Calculated properties

formula; space group; theory; remark; result
cubic Pb6SiO8; No. 216; DFT-PBEsol; -; ε_s 11.7
tetragonal Ba2CrNbS4O2; No. 139; MS1; not the ground state; net spin moment 0.30 Bohr magnetons per atom